Calculated properties

r2SCAN+rVV10 run on cubic MgS(100) with a tetragonal Nb₃Si(100) overlayer (remark: this method failed a lab check: work of separation) finished: interface separation energy = 1.43 J/m²
r2SCAN with HSE06 band edges run on TiAl/CdSe(0001) interface (remark: this method failed a lab check: a barrier's change between two contacts on one III–V crystal; this method failed a lab check: a barrier's change between two nitrides or other such compounds on Si or Ge) finished: Schottky barrier height for electrons = -0.25 eV, Schottky barrier height for holes = 1.66 eV
dielectric-dependent PBE0 run on amorphous Ta₀.₆Zr₀.₄O₂.₃ on 4H-SiC (remark: a learned potential made the glass) finished: calculated band gap of the dielectric = 5.486 eV
r2SCAN run on VIr/GaN(0001̄) interface finished: specific interface energy γ_i = 0.79 J/m²
r2SCAN+rVV10 run on F-43m CdS(110) on P42/nmc HfO2(100) finished: interface separation energy = 0.67 J/m², d_min (film–substrate) = 2.23 angstrom, interface dipole potential step ΔV = 1.13 eV
r2SCAN with HSE06 band edges run on amorphous SiO₂–CdTa interface (remark: a learned potential made the glass; doubtful) finished: Schottky barrier height for holes = 5.561 eV
r2SCAN+rVV10 run on WSSe on ZrS2 finished: interlayer binding energy = 15.85 meV Å⁻², interface spacing = 3.423 angstrom, potential step due to the interface dipole = -0.122 eV
r2SCAN+rVV10 run on rhombohedral Ni₃C(011̄2) with a tetragonal CuAl₂(101) overlayer finished: interface separation energy = 4.41 J/m², d_min (film–substrate) = 2.33 angstrom, work function difference (film minus the substrate) = 0.09 eV